Computed values

Task: estimate the transition-state theory on HSE06-D3(BJ)//r2SCAN+rVV10 result for HfCl4 adsorbed on a full inhibitor layer of bis(dimethylamino)dimethylsilane (bound by SiMe2(NMe2)2 + H* → SiC4H12N* + C2H7N; 1.7 per nm²), less one molecule per cell, on a-HfO2 with a surface OH coverage of 6.7 per nm² (1.19 nm² periodic slab, gas held at 10 Pa) (remark: not checked against measurements; one patch of a glass that a learned potential made; with estimated vibrations).
Answer: log10(θ) at adsorption-desorption equilibrium for the intact molecule, 250 °C, reactions ignored 0.0

Task: estimate the transition-state theory on HSE06-D3(BJ)//r2SCAN+rVV10 result for H2 adsorbed on a full inhibitor layer of aniline (bound by aniline + OH* → C6H6N* + H2O; 4.5 per nm²) on a-Al2O3 with a surface OH coverage of 7.2 per nm² (1.11 nm² periodic slab, gas held at 10 Pa) (remark: r2SCAN+rVV10 missed its lab check on layers' densities and losses; one patch of a glass that a learned potential made; the slab has a lower form).
Answer: log10(θ) at adsorption-desorption equilibrium for the intact molecule, 250 °C, reactions ignored -8.9